First-principles data

Q: What does PET-OMat-S (machine-learned potential) give for MnFe4Ni15 (P4/mmm, tetragonal)?
A: The lowest zone-center optical phonon frequency (negative if imaginary) is 71.43 1/cm.